Computed values

Calculations on rhombohedral platinum palladium sulfide Pt3PdS8 in R-3m with r2SCAN+D3(BJ) (remark: doubtful) yield a harmonic mean of the directional hole effective masses of 1.926 mₑ.

Calculations on orthorhombic As2S3 in Pnma with rev-vdW-DF2 yield a harmonic mean of the directional hole effective masses of 0.786 mₑ.